gordonite (MgAl2(PO4)2(OH)2·8H2O) was studied in DFT (r2SCAN), where its elastic constant (C24) equals -7.5 GPa, its elastic constant (C25) equals 0.6 GPa, its elastic constant (C26) equals -0.1 GPa, its elastic constant (C34) equals -11.2 GPa, its elastic constant (C35) equals 0.1 GPa and its elastic constant (C36) equals -0.9 GPa.

Within hybrid DFT (HSE06), AlBr2Cl [Amm2] is found to have a calculated band gap of 4.33 eV.

Within DFT (r2SCAN), orthorhombic LaZn5 [Cmmm] is found to have a states at the Fermi level per eV per atom of its element (La 5d) of 0.86, a states at the Fermi level per eV per atom of its element (La 4f) of 0.14 and a states at the Fermi level per eV per atom of its element (Zn 3d) of 0.008.

ScZr2Ti [Pmmn] was studied in DFT (r2SCAN), where its plasma frequency equals 2.07 eV, its rms Fermi velocity equals 1.81 ×10⁵ m/s, its resistivity times mean free path equals 22.8 ×10⁻¹⁶ Ω m², its lowest plasma frequency equals 1.60 eV, its highest plasma frequency equals 2.36 eV and its resistivity times mean free path along best axis equals 18.5 ×10⁻¹⁶ Ω m².